Computed values

Crystal & Case & Theory & Remark & ∫(ρ↑ − ρ↓) dV over the atom's Voronoi cell [electrons] \\
\hline
baddeleyite-type HfO₂ & Ag interstitial defect (Agᵢ), charge 0, spin 1/2, about C1 symmetry, nucleus: O with 3 Hf at 2.03 to 2.15 Å, 2.56 Å from the atom with the most spin & r2SCAN on HSE06 geometries & this charge is never the stable one & 0.055 \\